{"compound": "tetragonal ZrNi2Si2", "space_group": "#139", "system": "iron substituting for nickel (FeNi), substituted fraction x = 1/10", "method": "DFT-r2SCAN", "energy of substitution [eV]": 1.0}
{"compound": "cubic HfZrCr4", "space_group": "#216", "system": "vanadium substituting for chromium, substituted fraction x = 1/16", "method": "BEEF-vdW", "energy of substitution [eV]": 0.0}
{"compound": "rhombohedral Ba2LaTaO6", "space_group": "#148", "system": "yttrium substituting for barium (YBa), substituted fraction x = 1/8", "method": "BEEF-vdW", "remark": "doubtful: it includes the strain energy of another functional's geometry", "energy of substitution [eV]": 1.4}
{"compound": "spinel ZnGa2O4", "space_group": "Fd-3m", "system": "V substituting for Zn, 1 in 4", "method": "DFT-PBEsol", "energy of substitution [eV]": 1.0}
{"compound": "tetragonal Cu6InO8", "space_group": "#139", "system": "nitrogen substituting for oxygen (NO), substituted fraction x = 1/16", "method": "DFT (LDA)", "remark": "doubtful: it includes the strain energy of another functional's geometry", "energy of substitution [eV]": 2.9}
{"compound": "gamma-Nb5Si3", "system": "manganese substituting for niobium (MnNb) (8-fold site), substituted fraction x = 1/20", "method": "PET-OMat-S (machine-learned potential)", "energy of substitution [eV]": 0.4}
{"compound": "hexagonal HfTa2Nb3N6", "space_group": "#187", "system": "sulfur substituting for nitrogen (SN) (next to 6 Nb), substituted fraction x = 1/24", "method": "DFT-r2SCAN", "energy of substitution [eV]": 3.2}
{"compound": "Ti2GaC MAX phase", "space_group": "#194", "system": "nitrogen substituting for carbon (NC), substituted fraction x = 1/8", "method": "DFT-r2SCAN", "energy of substitution [eV]": -2.0}
{"compound": "monoclinic YCo3O6", "space_group": "#12", "system": "iridium substituting for cobalt (IrCo) (site 1 of 2), substituted fraction x = 1/9", "method": "r2SCAN+rVV10", "energy of substitution [eV]": 2.5}
{"compound": "monoclinic Ca3Mg2Ga", "space_group": "#12", "system": "cadmium substituting for gallium (CdGa), substituted fraction x = 1/6", "method": "DFT (LDA)", "remark": "doubtful: it includes the strain energy of another functional's geometry", "energy of substitution [eV]": 0.3}
{"compound": "rhombohedral K2MnGeF6", "space_group": "#148", "system": "indium substituting for germanium (InGe), substituted fraction x = 1/4", "method": "DFT-PBEsol", "energy of substitution [eV]": -0.2}
{"compound": "tetragonal Mg2Ag2In", "space_group": "#127", "system": "tin substituting for indium (SnIn), substituted fraction x = 1/6", "method": "PET-OMAD-S (machine-learned potential)", "energy of substitution [eV]": 0.0}
{"compound": "tetragonal Ga4BAs5", "space_group": "#82", "system": "germanium substituting for arsenic (GeAs) (next to 4 Ga), substituted fraction x = 1/15", "method": "rVV10", "remark": "doubtful: it includes the strain energy of another functional's geometry", "energy of substitution [eV]": 1.1}
{"compound": "hexagonal ScHfPd6", "space_group": "#194", "system": "manganese substituting for scandium (MnSc), substituted fraction x = 1/4", "method": "DFT-PBEsol", "energy of substitution [eV]": 3.0}
{"compound": "monoclinic BaC2", "space_group": "#15", "system": "yttrium substituting for barium (YBa), substituted fraction x = 1/8", "method": "PET-OMAD-S (machine-learned potential)", "energy of substitution [eV]": -1.1}
{"compound": "trigonal GdIrIn", "space_group": "#157", "system": "platinum substituting for iridium (PtIr) (next to 6 Gd and 3 In), substituted fraction x = 1/9", "method": "DFT-PBEsol", "energy of substitution [eV]": -1.0}
{"compound": "hexagonal Nb2SSe3", "space_group": "#187", "system": "antimony substituting for niobium (SbNb) (site 1 of 3), substituted fraction x = 1/12", "method": "r2SCAN+D3(BJ)-ATM+SOC", "remark": "doubtful: it includes the strain energy of another functional's geometry", "energy of substitution [eV]": 4.1}
{"compound": "tetragonal MnFePt3Ni3", "space_group": "#115", "system": "titanium substituting for manganese (TiMn), substituted fraction x = 1/4", "method": "DFT-r2SCAN", "energy of substitution [eV]": -1.2}
{"compound": "HfV2O7", "space_group": "Pa-3", "system": "La substituting for Hf, 1 in 4", "method": "r2SCAN+D3(BJ)-ATM", "energy of substitution [eV]": 3.2}
{"compound": "rhombohedral Mg2GaAl3O8", "space_group": "#160", "system": "phosphorus substituting for oxygen (PO) (next to 3 Al and 1 Mg), substituted fraction x = 1/32", "method": "vdW-DF2", "remark": "doubtful: it includes the strain energy of another functional's geometry", "energy of substitution [eV]": 9.0}
{"compound": "trigonal Ga7AlN5As3", "space_group": "#156", "system": "indium substituting for gallium (InGa) (next to 1 N), substituted fraction x = 1/14", "method": "DFT-r2SCAN", "energy of substitution [eV]": 2.0}
{"compound": "monoclinic Sr2Ca3LaTe6", "space_group": "#12", "system": "potassium substituting for strontium (KSr), substituted fraction x = 1/6", "method": "vdW-DF2", "remark": "doubtful: it includes the strain energy of another functional's geometry", "energy of substitution [eV]": 0.2}
{"compound": "Y2MnSe4", "space_group": "I41/amd", "system": "Fe substituting for Mn, 1 in 4", "method": "DFT-r2SCAN", "energy of substitution [eV]": 1.6}
{"compound": "ScSbSe2Te", "system": "sulfur substituting for tellurium (STe) (next to 3 Sb) in a sheet, substituted fraction x = 1/6", "method": "DFT-r2SCAN", "energy of substitution [eV]": -0.3}